Calculated properties

- orthorhombic MnSeO3·H2O (Ama2, orthorhombic): r2SCAN+U mean atomic volume 12 Å3/atom